optB88-vdW//r2SCAN+rVV10 predicts that the reaction CCTBA → Co2(CO)5(C6H10)* + CO* (CCTBA = dicobalt hexacarbonyl tert-butylacetylene) at a full inhibitor layer of aniline (bound by aniline → C6H6N* + ½ H2; 5.4 per nm²) on bare Cu(111) (1.48 nm² cell) (remark: not checked against measurements; a structure isn't fully relaxed; a surface atom is drawn up, over an unknown barrier; from a constrained structure, not a true saddle; its electronic state is in doubt) has a TS energy relative to separated reactants of 1.02 eV and a transition-state energy relative to the adsorbed state of 1.91 eV. optB88-vdW//r2SCAN+rVV10 gives the reaction MoCl5 → MoCl4* + Cl* at a full inhibitor layer of aniline (bound by aniline → C6H6N* + ½ H2; 3.3 per nm²) on bare Ru(10-10) (0.92 nm² cell) (remark: not checked against measurements; its electronic state is in doubt; r2SCAN+rVV10's magnetism here may be an artefact; the inhibitors move aside, over an unknown barrier) a TS energy relative to separated reactants of -0.85 eV, a change in transition-state energy on inhibition, inhibited minus uninhibited, most favourable site on each surface of 5.73 eV and a reaction energy before product desorption, relative to the separated reactants of -0.86 eV. rev-vdW-DF2//r2SCAN+rVV10 gives the reaction Mo(cht)(CO)3 → Mo(cht)(CO)2* + CO* (Mo(cht)(CO)3 = tricarbonyl(cycloheptatriene)molybdenum) at a full inhibitor layer of butylphosphonic acid (bound by BuPO3H2 → PC4H10O3* + ½ H2; 5.4 per nm²) on bare W(110) (1.48 nm² cell) (remark: not checked against measurements; a structure isn't fully relaxed; from a constrained structure, not a true saddle) a TS energy relative to separated reactants of 8.42 eV, a transition-state energy relative to the adsorbed state of 8.97 eV and a change in transition-state energy on inhibition, inhibited minus uninhibited, most favourable site on each surface of 13.64 eV. optB88-vdW//r2SCAN+rVV10 predicts that the reaction Ta(NMe2)5 → Ta(NMe2)4* + NMe2* (Ta(NMe2)5 = pentakis(dimethylamido)tantalum) on bare cubic TaN(100), distorted (1.54 nm² cell) (remark: r2SCAN+rVV10 missed its lab check on barriers; a higher saddle may lie on the way; a structure isn't fully relaxed; its electronic state is in doubt; the ideal slab's distortion is peculiar to this cell; the saddle covers only part of the step; the saddle may be that of another motion) has a TS energy relative to separated reactants of -2.34 eV and a max ΔE‡ from a minimum on the path of 1.88 eV. ωB97M-V//r2SCAN+rVV10 predicts that the reaction MoH(C5H5)2* + H2 → MoH2(C5H5)2* + H* (with that H on an atom that held the fragment) on amorphous HfO2 with 6.7 OH per nm², carrying the product of O-H* + MoCp2H2 → O-MoH(C5H5)2* + H2 (1.19 nm² cell) (remark: not checked against measurements; one patch of a glass that a learned potential made; the saddle may be that of another motion) has a TS energy relative to separated reactants of 1.02 eV. optB88-vdW//r2SCAN+rVV10 predicts that the reaction Mo(cht)(CO)3 → Mo(cht)(CO)2* + CO* (and then CO leaves to the gas; Mo(cht)(CO)3 = tricarbonyl(cycloheptatriene)molybdenum) at a full inhibitor layer of pyridine (bound by pyridine → C5H4N* + ½ H2; 4.5 per nm²), less one molecule per cell, on TiN (100), bare (1.78 nm² cell) (remark: not checked against measurements; a spectator ligand has slipped on or left its metal; an unconfirmed saddle) has a TS energy relative to separated reactants of 1.09 eV and a change in transition-state energy on inhibition, inhibited minus uninhibited, most favourable site on each surface of 1.94 eV. rev-vdW-DF2//r2SCAN+rVV10 predicts that the reaction [C2H5O]* + MoCl5 → Cl* + [C2H5O]MoCl4 at a full inhibitor layer of ethanol (bound by EtOH + OH* → C2H5O* + H2O; 3.4 per nm²) on amorphous WO₃ surface bearing 4.1 OH groups per square nanometer, a model of the native oxide on W metal (1.46 nm² cell) (remark: not checked against measurements; a higher saddle may lie on the way; an unconfirmed saddle; one patch of a glass that a learned potential made) has a TS energy relative to separated reactants of 0.94 eV and a transition-state energy relative to the adsorbed state of 1.80 eV. r2SCAN+rVV10 gives the reaction O-H* + MoOCl4 → O-MoCl4(OH)* on hydroxylated rutile SnO2(110), with 4.7 terminal OH and 4.7 bridging OH per nm² (1.29 nm² cell) (remark: this method missed its lab check on barriers; other bonds change too; sensitive to the slab's thickness; the saddle may be that of another motion) a TS energy relative to separated reactants of -0.38 eV. ωB97M-V//r2SCAN+rVV10 gives the reaction O-[C10H23Si]* + HfCl4 → O-HfCl3* + [C10H23Si]Cl at a full inhibitor layer of (dimethylamino)dimethyl(octyl)silane (bound by SiMe2(nOct)(NMe2) + H* → SiC10H23* + C2H7N; 2.8 per nm²) on amorphous SiO₂ with 4.1 OH/nm² (1.45 nm² cell) (remark: not checked against measurements; an unconfirmed saddle; one patch of a glass that a learned potential made; the slab has a lower form) a TS energy relative to separated reactants of 1.22 eV and a transition-state energy relative to the adsorbed state of 1.96 eV. r2SCAN+rVV10 gives the reaction [C8H17O3P]H* + Ru(EtCp)2 → [C8H17O3P]Ru(EtCp)* + EtCpH (Ru(EtCp)2 = bis(ethylcyclopentadienyl)ruthenium) at a full inhibitor layer of octylphosphonic acid (bound by OctPO3H2 + NH2* → PC8H18O3* + NH3; 4.3 per nm²) on a-Si₃N₄ with 4.3 NH₂/nm² and 4.3 NH/nm² (1.16 nm² cell) (remark: not checked against measurements; from a constrained structure, not a true saddle; its edge-sharing tetrahedra may be unusually reactive; one patch of a glass that a learned potential made; the slab has a lower form) a TS energy relative to separated reactants of 7.06 eV and a transition-state energy relative to the adsorbed state of 7.68 eV. HSE06-D3(BJ)//r2SCAN+rVV10 gives the reaction O-H* + MoO2Cl2 → O-MoO2Cl* + HCl at a full inhibitor layer of butanethiol (bound by BuSH + OH* → C4H9S* + H2O; 3.0 per nm²) on hydroxylated m-ZrO₂(1̄11) surface (4.5 bridging OH/nm²) (1.33 nm² cell) (remark: not checked against measurements; from a constrained structure, not a true saddle; the products lie above the transition state) a TS energy relative to separated reactants of -1.30 eV and a change in transition-state energy on inhibition, inhibited minus uninhibited, most favourable site on each surface of 1.03 eV. r2SCAN+rVV10 gives the reaction Hf(NMe2)4 → C8H23HfN4* + H* (by C-H scission, on the surface's metal atoms; Hf(NMe2)4 = tetrakis(dimethylamido)hafnium) at a full inhibitor layer of butanethiol (bound by BuSH → C4H9S* + ½ H2; 5.0 per nm²), less one molecule per cell, on Mo(110), with half a layer of O in threefold hollows (2×1) (1.82 nm² cell) (remark: not checked against measurements; an unconfirmed saddle; the inhibitors move aside, over an unknown barrier; the reference layer relaxed to a lower form) a TS energy relative to separated reactants of 0.74 eV, a transition-state energy relative to the adsorbed state of 1.46 eV and a change in transition-state energy on inhibition, inhibited minus uninhibited, most favourable site on each surface of 3.29 eV. r2SCAN+rVV10 predicts that the reaction MoO(OH)(acac)2* + H2 → MoHO(acac)2* + H2O on AlN(0001), with NH2 on three in four of the top Al atoms and NH3 on the rest, carrying the product of N-H* + MoO2(acac)2 → N-MoO(OH)(acac)2* (1.00 nm² cell) (remark: not checked against measurements; the polar slab has an unscreened field; the precursor's own reaction is doubtful; the reference surface relaxed to a lower form) has a TS energy relative to separated reactants of 1.67 eV, a reaction energy before product desorption, relative to the separated reactants of 0.21 eV, a reaction energy from the separated reactants to the separated products of 0.83 eV and a by-product desorption energy of 0.62 eV. optB88-vdW//r2SCAN+rVV10 gives the reaction O-H* + Hf(OtBu)4 → O-Hf(OtBu)3* + tBuOH (Hf(OtBu)4 = tetrakis(tert-butoxo)hafnium) on amorphous InGaZnO₄ with 6.9 OH/nm² (2.33 nm² cell) (remark: r2SCAN+rVV10 missed its lab check on barriers; one patch of a glass that a learned potential made; the slab has a lower form) a TS energy relative to separated reactants of -2.70 eV.